Ag at the Σ9 (111)/(-1-15)[1-10] asymmetric tilt grain boundary in fcc Cu, 1.0 solute atoms per nm² / GGA-PBEsol (remark: the same calculation in r2SCAN missed its lab check; a lower structure may exist) / minimum segregation energy over all sites, relative to the most stable bulk Cu site (negative if bound) -0.43 eV